Simulation summary

We ran ωB97M-V/SMD//B3LYP-D4 on Si–N bond cleavage by HF together with H3O⁺ in the silicon nitride cluster model Si(OH)F2-NHSiH3 in aqueous solution (3 additional explicit water molecules, 1 M preassociated etchant, associative pathway) (remark: this method missed its lab check; ωB97M-V's Si-N barriers are far below those from measured etch rates) and found that its gas-phase electronic term ΔE‡_gas of the Gibbs energy of activation at 25 °C is 4.4 kJ mol⁻¹, its contribution of implicit solvation to the free energy of activation at 25 °C is -15.2 kJ mol⁻¹, its zero-point energy contribution to the Gibbs free energy of activation at 25 °C is 7.1 kJ mol⁻¹, its thermal enthalpy contribution to ΔG‡ at 25 °C is 1.7 kJ mol⁻¹ and its −TΔS‡ at 25 °C is 49.0 kJ mol⁻¹.
When the aqueous reaction of water with the In2O3 model cluster In(OH)2(H2O)-OIn(OH)2(H2O) that breaks the In–O bond (+3 explicit H2O, pure H2O, hydrolysis) is calculated with ωB97M-V/SMD//B3LYP-D4 (remark: this method missed its lab check; the metal has fewer neighbors than in many solids, so may react far more easily than its film; the metal may hold too few waters; ωB97M-V's barriers on metals are below measured ones; forms with a further bridge, which can be much lower, were left out), the gas-phase electronic term ΔE‡_gas of the Gibbs energy of activation at 25 °C is 3.5 kJ mol⁻¹, the contribution of implicit solvation to the free energy of activation at 25 °C is 34.0 kJ mol⁻¹, the zero-point energy contribution to the Gibbs free energy of activation at 25 °C is 2.4 kJ mol⁻¹, the thermal enthalpy contribution to ΔG‡ at 25 °C is -3.5 kJ mol⁻¹ and the −TΔS‡ at 25 °C is 5.3 kJ mol⁻¹.
We ran ωB97M-V/SMD//B3LYP-D4 on the aqueous cleavage of the Si-N bond of SiF3-N(SiH3)2 (a cluster model of silicon nitride) by NH2O⁻ (3 further explicit waters, etchant at 1 mol/L, associative path) (remark: this method missed its lab check; rough, as its top isn't a saddle; ωB97M-V's Si-N barriers are far below those from measured etch rates) and found that its gas-phase electronic term ΔE‡_gas of the Gibbs energy of activation at 25 °C is 871.7 kJ mol⁻¹, its contribution of implicit solvation to the free energy of activation at 25 °C is -629.8 kJ mol⁻¹, its zero-point energy contribution to the Gibbs free energy of activation at 25 °C is -3.4 kJ mol⁻¹, its thermal enthalpy contribution to ΔG‡ at 25 °C is 12.4 kJ mol⁻¹ and its −TΔS‡ at 25 °C is 22.9 kJ mol⁻¹.
When Si–C bond cleavage in the SiC or SiCO cluster model Si(OH)3-CH2SiH3 by HF2⁻ in aqueous solution (extra explicit waters: 4, etchant: 1 M, mechanism: associative) is calculated with ωB97M-V/SMD//B3LYP-D4 (remark: this method missed its lab check), the gas-phase electronic term ΔE‡_gas of the Gibbs energy of activation at 25 °C is -7.8 kJ mol⁻¹, the contribution of implicit solvation to the free energy of activation at 25 °C is 95.5 kJ mol⁻¹, the zero-point energy contribution to the Gibbs free energy of activation at 25 °C is 1.4 kJ mol⁻¹, the thermal enthalpy contribution to ΔG‡ at 25 °C is -1.5 kJ mol⁻¹ and the −TΔS‡ at 25 °C is 55.3 kJ mol⁻¹.
When F⁻ attack on a Ge(SiH3)F2-SiH3 cluster representing SiGe with Ge–Si bond rupture in aqueous medium (extra explicit waters: 3, etchant: 1 M, mechanism: associative) is calculated with ωB97M-V/SMD//B3LYP-D4 (remark: this method missed its lab check; B3LYP-D4 and ωB97M-V disagree, so the saddle may be misplaced; ωB97M-V's barriers for Ge and SiGe are far above those from measured etch rates), the gas-phase electronic term ΔE‡_gas of the Gibbs energy of activation at 25 °C is 23.9 kJ mol⁻¹, the contribution of implicit solvation to the free energy of activation at 25 °C is 41.9 kJ mol⁻¹, the zero-point energy contribution to the Gibbs free energy of activation at 25 °C is 6.6 kJ mol⁻¹, the thermal enthalpy contribution to ΔG‡ at 25 °C is -2.3 kJ mol⁻¹ and the −TΔS‡ at 25 °C is 61.4 kJ mol⁻¹.
We ran ωB97M-V/SMD//B3LYP-D4 on the reaction of H3PO4(aq) with the low-k SiOCH model cluster Si(CH3)3-OH that cleaves the Si–O bond (adduct-free direct pathway, 1 M etchant, 3 added explicit waters) (remark: this method missed its lab check; a structure keeps a stray imaginary mode) and found that its gas-phase electronic term ΔE‡_gas of the Gibbs energy of activation at 25 °C is 61.7 kJ mol⁻¹, its contribution of implicit solvation to the free energy of activation at 25 °C is -27.9 kJ mol⁻¹, its zero-point energy contribution to the Gibbs free energy of activation at 25 °C is 6.1 kJ mol⁻¹, its thermal enthalpy contribution to ΔG‡ at 25 °C is 4.9 kJ mol⁻¹ and its −TΔS‡ at 25 °C is 41.4 kJ mol⁻¹.
When Si–Si bond cleavage by water in the Si cluster model SiH(SiH3)(OH)-SiH3 in the aqueous phase (in neat water with 3 additional explicit waters, associative route) is calculated with ωB97M-V/SMD//B3LYP-D4 (remark: this method missed its lab check), the gas-phase electronic term ΔE‡_gas of the Gibbs energy of activation at 25 °C is 130.0 kJ mol⁻¹, the contribution of implicit solvation to the free energy of activation at 25 °C is -76.3 kJ mol⁻¹, the zero-point energy contribution to the Gibbs free energy of activation at 25 °C is 2.4 kJ mol⁻¹, the thermal enthalpy contribution to ΔG‡ at 25 °C is -1.4 kJ mol⁻¹ and the −TΔS‡ at 25 °C is 45.3 kJ mol⁻¹.
When the wet-etch step in which HF and H3O⁺ in water jointly break the Sn-O bond of the SnO2 cluster model Sn(OH)3-OSn(OH)3 (3 additional explicit water molecules, 1 M preassociated etchant, incoming ligand binds to the metal first) is calculated with ωB97M-V/SMD//B3LYP-D4 (remark: this method missed its lab check; the metal has fewer neighbors than in many solids, so may react far more easily than its film; the metal may hold too few waters; ωB97M-V's barriers on metals are below measured ones; forms with a further bridge, which can be much lower, were left out), the gas-phase electronic term ΔE‡_gas of the Gibbs energy of activation at 25 °C is 30.6 kJ mol⁻¹, the contribution of implicit solvation to the free energy of activation at 25 °C is 25.3 kJ mol⁻¹, the zero-point energy contribution to the Gibbs free energy of activation at 25 °C is -7.4 kJ mol⁻¹, the thermal enthalpy contribution to ΔG‡ at 25 °C is 0.5 kJ mol⁻¹ and the −TΔS‡ at 25 °C is -2.3 kJ mol⁻¹.
We ran ωB97M-V/SMD//B3LYP-D4 on the HF-induced splitting of the Si–N bond in a water-solvated silicon nitride cluster (Si(NH2)(OH)2-NH2) (extra explicit waters: 3, etchant: 1 M, mechanism: associative) (remark: this method missed its lab check; ωB97M-V's Si-N barriers are far below those from measured etch rates) and found that its gas-phase electronic term ΔE‡_gas of the Gibbs energy of activation at 25 °C is 52.0 kJ mol⁻¹, its contribution of implicit solvation to the free energy of activation at 25 °C is -29.0 kJ mol⁻¹, its zero-point energy contribution to the Gibbs free energy of activation at 25 °C is -0.3 kJ mol⁻¹, its thermal enthalpy contribution to ΔG‡ at 25 °C is -0.8 kJ mol⁻¹ and its −TΔS‡ at 25 °C is 2.1 kJ mol⁻¹.
We ran ωB97M-V/SMD//B3LYP-D4 on the aqueous cleavage of the Si-N bond of Si(OH)3-NHSi(CH3)3 (a cluster model of SiCN) by water (3 further explicit waters, in pure water, associative path) (remark: this method missed its lab check; ωB97M-V's Si-N barriers are far below those from measured etch rates) and found that its gas-phase electronic term ΔE‡_gas of the Gibbs energy of activation at 25 °C is 12.9 kJ mol⁻¹, its contribution of implicit solvation to the free energy of activation at 25 °C is 8.0 kJ mol⁻¹, its zero-point energy contribution to the Gibbs free energy of activation at 25 °C is 10.4 kJ mol⁻¹, its thermal enthalpy contribution to ΔG‡ at 25 °C is -5.4 kJ mol⁻¹ and its −TΔS‡ at 25 °C is 56.3 kJ mol⁻¹.
We ran ωB97M-V/SMD//B3LYP-D4 on the aqueous cleavage of the Si-F bond of SiH(SiH3)2-F (a cluster model of silicon after a halogen's etch) by acid hydrolysis with H3O⁺ (3 further explicit waters, etchant at 1 mol/L, associative path) (remark: this method missed its lab check; probably too high, as the hydronium must stay beside the bond) and found that its gas-phase electronic term ΔE‡_gas of the Gibbs energy of activation at 25 °C is 26.1 kJ mol⁻¹, its contribution of implicit solvation to the free energy of activation at 25 °C is -1.7 kJ mol⁻¹, its zero-point energy contribution to the Gibbs free energy of activation at 25 °C is 5.0 kJ mol⁻¹, its thermal enthalpy contribution to ΔG‡ at 25 °C is -4.7 kJ mol⁻¹ and its −TΔS‡ at 25 °C is 62.4 kJ mol⁻¹.
When the aqueous cleavage of the Si-C bond of Si(OH)3-CH2SiH3 (a cluster model of SiC or SiCO) by water (helped by ethylenediamine) (extra explicit waters: 3, etchant: 1 M, mechanism: associative) is calculated with ωB97M-V/SMD//B3LYP-D4 (remark: this method missed its lab check), the gas-phase electronic term ΔE‡_gas of the Gibbs energy of activation at 25 °C is 53.2 kJ mol⁻¹, the contribution of implicit solvation to the free energy of activation at 25 °C is -1.6 kJ mol⁻¹, the zero-point energy contribution to the Gibbs free energy of activation at 25 °C is 10.5 kJ mol⁻¹, the thermal enthalpy contribution to ΔG‡ at 25 °C is -2.3 kJ mol⁻¹ and the −TΔS‡ at 25 °C is 58.0 kJ mol⁻¹.
We ran ωB97M-V/SMD//B3LYP-D4 on the oxidation of the Si–Si bond in the silicon cluster model SiH2F–SiH3 by aqueous peracetic acid (stepwise oxidative pathway, 1 M etchant, 3 added explicit waters) (remark: this method missed its lab check) and found that its gas-phase electronic term ΔE‡_gas of the Gibbs energy of activation at 25 °C is 95.9 kJ mol⁻¹, its contribution of implicit solvation to the free energy of activation at 25 °C is -72.3 kJ mol⁻¹, its zero-point energy contribution to the Gibbs free energy of activation at 25 °C is 1.4 kJ mol⁻¹, its thermal enthalpy contribution to ΔG‡ at 25 °C is -1.1 kJ mol⁻¹ and its −TΔS‡ at 25 °C is 52.3 kJ mol⁻¹.
We ran ωB97M-V/SMD//B3LYP-D4 on Si-N bond breaking by H2O (H3PO4-assisted, aqueous, Si3N4 cluster model Si(NH2)F2-NHSiH3) (extra explicit waters: 3, etchant: 1 M, mechanism: associative) (remark: this method missed its lab check; probably overstates the barrier, as another protonated group would leave first; ωB97M-V's Si-N barriers are far below those from measured etch rates) and found that its gas-phase electronic term ΔE‡_gas of the Gibbs energy of activation at 25 °C is 99.7 kJ mol⁻¹, its contribution of implicit solvation to the free energy of activation at 25 °C is -32.0 kJ mol⁻¹, its zero-point energy contribution to the Gibbs free energy of activation at 25 °C is -3.5 kJ mol⁻¹, its thermal enthalpy contribution to ΔG‡ at 25 °C is 0.6 kJ mol⁻¹ and its −TΔS‡ at 25 °C is -2.9 kJ mol⁻¹.
When the aqueous oxidation of the Ge-Ge bond of GeH2(GeH3)-GeH3 (a cluster model of germanium) by peracetic acid with HF (one-step oxidation mechanism, with 3 additional explicit waters, etchant as a preformed complex at 1 M) is calculated with ωB97M-V/SMD//B3LYP-D4 (remark: this method missed its lab check; B3LYP-D4 and ωB97M-V disagree, so the saddle may be misplaced; probably too high, as this functional overestimates saddles with a long O-O bond; ωB97M-V's barriers for Ge and SiGe are far above those from measured etch rates), the gas-phase electronic term ΔE‡_gas of the Gibbs energy of activation at 25 °C is 125.4 kJ mol⁻¹, the contribution of implicit solvation to the free energy of activation at 25 °C is -16.4 kJ mol⁻¹, the zero-point energy contribution to the Gibbs free energy of activation at 25 °C is -4.0 kJ mol⁻¹, the thermal enthalpy contribution to ΔG‡ at 25 °C is 3.6 kJ mol⁻¹ and the −TΔS‡ at 25 °C is 46.2 kJ mol⁻¹.
When the aqueous cleavage of the Ge-H bond of GeH(SiH3)(OH)-H (a cluster model of SiGe) by HF (3 further explicit waters, etchant at 1 mol/L, associative path) is calculated with ωB97M-V/SMD//B3LYP-D4 (remark: this method missed its lab check; ωB97M-V's barriers for Ge and SiGe are far above those from measured etch rates), the gas-phase electronic term ΔE‡_gas of the Gibbs energy of activation at 25 °C is 121.1 kJ mol⁻¹, the contribution of implicit solvation to the free energy of activation at 25 °C is -37.5 kJ mol⁻¹, the zero-point energy contribution to the Gibbs free energy of activation at 25 °C is -4.4 kJ mol⁻¹, the thermal enthalpy contribution to ΔG‡ at 25 °C is -0.1 kJ mol⁻¹ and the −TΔS‡ at 25 °C is 49.1 kJ mol⁻¹.
We ran ωB97M-V/SMD//B3LYP-D4 on the cleavage of the SiHF-Si backbond by F⁻ in water on an edge of the H-capped Si10 cage model of Si(100) (extra explicit waters: 3, etchant: 1 M, mechanism: associative) (remark: this method missed its lab check; B3LYP-D4 and ωB97M-V disagree, so the saddle may be misplaced) and found that its gas-phase electronic term ΔE‡_gas of the Gibbs energy of activation at 25 °C is -128.5 kJ mol⁻¹, its contribution of implicit solvation to the free energy of activation at 25 °C is 114.0 kJ mol⁻¹, its zero-point energy contribution to the Gibbs free energy of activation at 25 °C is -0.4 kJ mol⁻¹, its thermal enthalpy contribution to ΔG‡ at 25 °C is -3.6 kJ mol⁻¹ and its −TΔS‡ at 25 °C is 65.4 kJ mol⁻¹.
When the bond-cleaving attack of F⁻ in water on the Ge–N bond of Ge(OH)3-NHGe(OH)3 (a model cluster for an oxidized Ge nitride surface) (extra explicit waters: 3, etchant: 1 M, mechanism: associative) is calculated with ωB97M-V/SMD//B3LYP-D4 (remark: this method missed its lab check), the gas-phase electronic term ΔE‡_gas of the Gibbs energy of activation at 25 °C is -135.6 kJ mol⁻¹, the contribution of implicit solvation to the free energy of activation at 25 °C is 109.3 kJ mol⁻¹, the zero-point energy contribution to the Gibbs free energy of activation at 25 °C is 9.2 kJ mol⁻¹, the thermal enthalpy contribution to ΔG‡ at 25 °C is -9.0 kJ mol⁻¹ and the −TΔS‡ at 25 °C is 77.2 kJ mol⁻¹.
When the aqueous cleavage of the Si-O bond of Si(C2H5)(OH)2-OSiH3 (a cluster model of a low-k film or a silane's monolayer) by HF (3 further explicit waters, etchant at 1 mol/L, associative path) is calculated with ωB97M-V/SMD//B3LYP-D4 (remark: this method missed its lab check), the gas-phase electronic term ΔE‡_gas of the Gibbs energy of activation at 25 °C is -19.8 kJ mol⁻¹, the contribution of implicit solvation to the free energy of activation at 25 °C is 13.4 kJ mol⁻¹, the zero-point energy contribution to the Gibbs free energy of activation at 25 °C is 18.9 kJ mol⁻¹, the thermal enthalpy contribution to ΔG‡ at 25 °C is -4.5 kJ mol⁻¹ and the −TΔS‡ at 25 °C is 62.2 kJ mol⁻¹.
We ran ωB97M-V/SMD//B3LYP-D4 on the aqueous cleavage of the Si-O bond of Si(OH)2F-OH by HF with H3O⁺ (3 further explicit waters, etchant at 1 mol/L, its parts already together, associative path) (remark: this method missed its lab check) and found that its gas-phase electronic term ΔE‡_gas of the Gibbs energy of activation at 25 °C is -1.5 kJ mol⁻¹, its contribution of implicit solvation to the free energy of activation at 25 °C is -24.4 kJ mol⁻¹, its zero-point energy contribution to the Gibbs free energy of activation at 25 °C is 16.9 kJ mol⁻¹, its thermal enthalpy contribution to ΔG‡ at 25 °C is -2.7 kJ mol⁻¹ and its −TΔS‡ at 25 °C is 57.8 kJ mol⁻¹.
When the NH3-induced splitting of the Si–N bond in a water-solvated silicon nitride cluster (Si(NH2)3-NHSiH3) (extra explicit waters: 3, etchant: 1 M, mechanism: associative) is calculated with ωB97M-V/SMD//B3LYP-D4 (remark: this method missed its lab check; ωB97M-V's Si-N barriers are far below those from measured etch rates), the gas-phase electronic term ΔE‡_gas of the Gibbs energy of activation at 25 °C is 126.8 kJ mol⁻¹, the contribution of implicit solvation to the free energy of activation at 25 °C is -91.4 kJ mol⁻¹, the zero-point energy contribution to the Gibbs free energy of activation at 25 °C is 12.0 kJ mol⁻¹, the thermal enthalpy contribution to ΔG‡ at 25 °C is -8.6 kJ mol⁻¹ and the −TΔS‡ at 25 °C is 71.0 kJ mol⁻¹.
We ran ωB97M-V/SMD//B3LYP-D4 on the aqueous Ge(OH)3-SnH3 + HF reaction (Ge–Sn cleavage, GeSn cluster model) (extra explicit waters: 3, etchant: 1 M, mechanism: associative) (remark: this method missed its lab check) and found that its gas-phase electronic term ΔE‡_gas of the Gibbs energy of activation at 25 °C is 70.0 kJ mol⁻¹, its contribution of implicit solvation to the free energy of activation at 25 °C is 16.1 kJ mol⁻¹, its zero-point energy contribution to the Gibbs free energy of activation at 25 °C is -4.4 kJ mol⁻¹, its thermal enthalpy contribution to ΔG‡ at 25 °C is -1.3 kJ mol⁻¹ and its −TΔS‡ at 25 °C is 54.5 kJ mol⁻¹.
We ran ωB97M-V/SMD//B3LYP-D4 on the cleavage of the W–O bond by aqueous HF2⁻ in the WO2(OH)-OWO2OH cluster model of WO3 (3 extra explicit H2O, [etchant] = 1 M, incoming ligand coordinates to the metal first) (remark: this method missed its lab check; rough, as its top isn't a saddle; the metal has fewer neighbors than in many solids, so may react far more easily than its film; the metal may hold too few waters; ωB97M-V's barriers on metals are below measured ones; forms with a further bridge, which can be much lower, were left out) and found that its gas-phase electronic term ΔE‡_gas of the Gibbs energy of activation at 25 °C is -23.9 kJ mol⁻¹, its contribution of implicit solvation to the free energy of activation at 25 °C is 63.7 kJ mol⁻¹, its zero-point energy contribution to the Gibbs free energy of activation at 25 °C is -2.5 kJ mol⁻¹, its thermal enthalpy contribution to ΔG‡ at 25 °C is -0.4 kJ mol⁻¹ and its −TΔS‡ at 25 °C is -0.4 kJ mol⁻¹.
When the aqueous cleavage of the Si-N bond of Si(OH)3-NHSiH3 (a cluster model of silicon nitride) by HO2⁻ (keeping its O-O bond) (3 further explicit waters, etchant at 1 mol/L, associative path) is calculated with ωB97M-V/SMD//B3LYP-D4 (remark: this method missed its lab check; ωB97M-V's Si-N barriers are far below those from measured etch rates), the gas-phase electronic term ΔE‡_gas of the Gibbs energy of activation at 25 °C is 37.2 kJ mol⁻¹, the contribution of implicit solvation to the free energy of activation at 25 °C is 8.6 kJ mol⁻¹, the zero-point energy contribution to the Gibbs free energy of activation at 25 °C is -2.5 kJ mol⁻¹, the thermal enthalpy contribution to ΔG‡ at 25 °C is -5.8 kJ mol⁻¹ and the −TΔS‡ at 25 °C is 14.4 kJ mol⁻¹.
We ran ωB97M-V/SMD//B3LYP-D4 on the aqueous cleavage of the Hf-O bond of Hf(OH)3-OSi(OH)3 (a cluster model of a silicate of Hf) by acid hydrolysis with H3O⁺ (extra explicit H2O: 3, etchant: 1 mol/L, reaction type: hydrolysis) (remark: this method missed its lab check; the metal has fewer neighbors than in many solids, so may react far more easily than its film; the metal may hold too few waters; ωB97M-V's barriers on metals are below measured ones; forms with a further bridge, which can be much lower, were left out) and found that its gas-phase electronic term ΔE‡_gas of the Gibbs energy of activation at 25 °C is 92.5 kJ mol⁻¹, its contribution of implicit solvation to the free energy of activation at 25 °C is -27.9 kJ mol⁻¹, its zero-point energy contribution to the Gibbs free energy of activation at 25 °C is -1.6 kJ mol⁻¹, its thermal enthalpy contribution to ΔG‡ at 25 °C is -3.9 kJ mol⁻¹ and its −TΔS‡ at 25 °C is 7.3 kJ mol⁻¹.
When the aqueous cleavage of the Si-N bond of Si(NH2)3-NH2 (a cluster model of silicon nitride) by water (helped by HF) (3 further explicit waters, etchant at 1 mol/L, associative path) is calculated with ωB97M-V/SMD//B3LYP-D4 (remark: this method missed its lab check; ωB97M-V's Si-N barriers are far below those from measured etch rates), the gas-phase electronic term ΔE‡_gas of the Gibbs energy of activation at 25 °C is 160.0 kJ mol⁻¹, the contribution of implicit solvation to the free energy of activation at 25 °C is -89.7 kJ mol⁻¹, the zero-point energy contribution to the Gibbs free energy of activation at 25 °C is -7.4 kJ mol⁻¹, the thermal enthalpy contribution to ΔG‡ at 25 °C is 1.7 kJ mol⁻¹ and the −TΔS‡ at 25 °C is -4.4 kJ mol⁻¹.
When the HF-induced splitting of the Si–N bond in a water-solvated silicon nitride cluster (Si(NH2)2F-NHSiH3) (extra explicit waters: 3, etchant: 1 M, mechanism: associative) is calculated with ωB97M-V/SMD//B3LYP-D4 (remark: this method missed its lab check; probably overstates the barrier, as another protonated group would leave first; another path, with a much lower barrier, may be taken instead; ωB97M-V's Si-N barriers are far below those from measured etch rates), the gas-phase electronic term ΔE‡_gas of the Gibbs energy of activation at 25 °C is 55.7 kJ mol⁻¹, the contribution of implicit solvation to the free energy of activation at 25 °C is 3.2 kJ mol⁻¹, the zero-point energy contribution to the Gibbs free energy of activation at 25 °C is -9.1 kJ mol⁻¹, the thermal enthalpy contribution to ΔG‡ at 25 °C is -5.0 kJ mol⁻¹ and the −TΔS‡ at 25 °C is 10.9 kJ mol⁻¹.
We ran ωB97M-V/SMD//B3LYP-D4 on the aqueous cleavage of the Ti-O bond of Ti(OH)2F-OTi(OH)3 (a cluster model of TiO2) by water (3 further explicit waters, in pure water, hydrolysis) (remark: this method missed its lab check; the metal has fewer neighbors than in many solids, so may react far more easily than its film; the metal may hold too few waters; ωB97M-V's barriers on metals are below measured ones; forms with a further bridge, which can be much lower, were left out) and found that its gas-phase electronic term ΔE‡_gas of the Gibbs energy of activation at 25 °C is 55.2 kJ mol⁻¹, its contribution of implicit solvation to the free energy of activation at 25 °C is -10.1 kJ mol⁻¹, its zero-point energy contribution to the Gibbs free energy of activation at 25 °C is -4.3 kJ mol⁻¹, its thermal enthalpy contribution to ΔG‡ at 25 °C is -1.8 kJ mol⁻¹ and its −TΔS‡ at 25 °C is 2.8 kJ mol⁻¹.
We ran ωB97M-V/SMD//B3LYP-D4 on the aqueous cleavage of the Si-O bond of SiH(OH)2-OSiH3 (a cluster model of hydrogen silsesquioxane) by F⁻ (3 further explicit waters, etchant at 1 mol/L, associative path) (remark: this method missed its lab check) and found that its gas-phase electronic term ΔE‡_gas of the Gibbs energy of activation at 25 °C is -107.4 kJ mol⁻¹, its contribution of implicit solvation to the free energy of activation at 25 °C is 83.2 kJ mol⁻¹, its zero-point energy contribution to the Gibbs free energy of activation at 25 °C is 15.8 kJ mol⁻¹, its thermal enthalpy contribution to ΔG‡ at 25 °C is -6.5 kJ mol⁻¹ and its −TΔS‡ at 25 °C is 68.3 kJ mol⁻¹.
We ran ωB97M-V/SMD//B3LYP-D4 on the breaking of the Si–O bond by aqueous HF in a Si(OSiH3)2(NH2)-OSiH3 cluster representing silicon oxynitride (extra explicit waters: 3, etchant: 1 M, mechanism: associative) (remark: this method missed its lab check; probably overstates the barrier, as another protonated group would leave first) and found that its gas-phase electronic term ΔE‡_gas of the Gibbs energy of activation at 25 °C is 34.4 kJ mol⁻¹, its contribution of implicit solvation to the free energy of activation at 25 °C is 12.4 kJ mol⁻¹, its zero-point energy contribution to the Gibbs free energy of activation at 25 °C is -10.7 kJ mol⁻¹, its thermal enthalpy contribution to ΔG‡ at 25 °C is -7.7 kJ mol⁻¹ and its −TΔS‡ at 25 °C is 17.9 kJ mol⁻¹.
We ran ωB97M-V/SMD//B3LYP-D4 on the aqueous cleavage of the Si-As bond of Si(OH)3-AsH2 (a cluster model of arsenic-doped silicon) by F⁻ (3 further explicit waters, etchant at 1 mol/L, associative path) (remark: this method missed its lab check) and found that its gas-phase electronic term ΔE‡_gas of the Gibbs energy of activation at 25 °C is -131.3 kJ mol⁻¹, its contribution of implicit solvation to the free energy of activation at 25 °C is 91.5 kJ mol⁻¹, its zero-point energy contribution to the Gibbs free energy of activation at 25 °C is 16.8 kJ mol⁻¹, its thermal enthalpy contribution to ΔG‡ at 25 °C is -5.2 kJ mol⁻¹ and its −TΔS‡ at 25 °C is 67.0 kJ mol⁻¹.
We ran ωB97M-V/SMD//B3LYP-D4 on Ge–O bond cleavage in Ge(OH)3-OSiH3 (a cluster model of SiGe oxide) by aqueous OH⁻ (extra explicit waters: 3, etchant: 1 M, mechanism: associative) (remark: this method missed its lab check) and found that its gas-phase electronic term ΔE‡_gas of the Gibbs energy of activation at 25 °C is 41.1 kJ mol⁻¹, its contribution of implicit solvation to the free energy of activation at 25 °C is -5.8 kJ mol⁻¹, its zero-point energy contribution to the Gibbs free energy of activation at 25 °C is -4.8 kJ mol⁻¹, its thermal enthalpy contribution to ΔG‡ at 25 °C is 0.0 kJ mol⁻¹ and its −TΔS‡ at 25 °C is -1.2 kJ mol⁻¹.